compound; space group; case; measured; theory; remark; electron effective mass m* [m_0]
chalcopyrite copper thiogallate; #122; ε_[100] = +0.75%, uniaxial; unstrained CuGaS2 (I-42d): electron mass 0.13 m_e (phase-shift-difference); LDA; -; 0.15
Sr3VN3; #63; -; -; r²SCAN; -; 0.97
ordered AlAs0.75Sb0.25; #121; -; -; vdW-DF3-opt2; -; 0.15
Mg2RuH6; #225; ε_[111] = +2%, uniaxial; -; HSE; -; 0.75
YInOSe2; #129; -; -; r2SCAN+SOC; doubtful; 2.19
C4H4I2ZnN2; #15; -; -; LDA; -; 1.44
MgCd2HgS4; #121; -; -; revTPSS; -; 0.16
CH6BF4N3; #160; pressure: 4 GPa; -; LDA; -; 2.34
SnSi5C6; #146; ε_[0001] = -3%, uniaxial; -; r²SCAN; -; 0.33
Al2TeO6; #162; -1.5% (11-20) biaxial strain; -; LDA; -; 0.36
triclinic magnesium pyrovanadate; -; ε_[010] = +0.5%, uniaxial; -; r²SCAN; -; 6.20
C14H9I; #62; pressure: 6 GPa; -; HSE06+D3(BJ); doubtful: the cell isn't fully relaxed; 0.81
Sc3InAlN5; #160; +0.75% (10-10) biaxial strain; -; r²SCAN; doubtful; 0.50
BaZnGe2O6; R-3; -; -; mBJ; -; 0.50
Bi3SbV4O16; #3; +1.6% (100) biaxial strain; -; r²SCAN; -; 1.55
Ga2O2ClBr; #25; -; -; HSE06+D3; -; 0.33
C12H16NiO2Se8; #2; -; -; LDA+U; doubtful: the gap is so narrow that the bands may be inverted; 1.37
CsRbNiC2; #187; -; -; HSE; -; 0.41
LuTaO4; Cmc21; +1% uniaxial strain along [001]; -; r²SCAN; -; 1.61
SiSe2 (silicon(IV) selenide); #140; -; -; HSE06+D3; -; 0.75
AsFCl2; #8; pressure: 4 GPa; -; PBEsol+D3(BJ); -; 0.65
Sn2H2Cl4; #14; pressure: 2 GPa; -; GLLB-SC; -; 1.38
SiCl3; R-3; -; -; mTASK; -; 2.82
GdAgOSe; #129; -; -; r²SCAN; -; 0.23